DFT results

A dilute Cu solute in Ru2Rh (space group Cmcm) was studied in r2SCAN meta-GGA, where its heat of solution of Cu equals 0.53 eV, its heat of solution of Cu at saturation equals 0.53 eV, its change of volume by one atom of Cu equals -1.4 Å³ and its excess of the heat at saturation over that from the element equals 0.00 eV. MgRuB (space group Fddd) was studied in r2SCAN meta-GGA, where its density equals 5.79 g/cm³, its energy above competing phases equals 21 meV/atom, its cohesive energy equals 5.01 eV/atom and its states at Fermi level equals 0.22 per eV per atom. CsScW2O8(0001) surface (space group P-3m1) was studied in r2SCAN meta-GGA (remark: on (0001), next to O and W), where its energy of H2's fragments side by side in r2SCAN equals 1.16 eV. Within an optimally tuned hybrid (PBE-based, with a spin-orbit correction), Na3Sr3GaAs4 (space group P63mc) is found to have a computed excess of the least direct gap over the band gap, by the optimally tuned hybrid of 0.00 eV.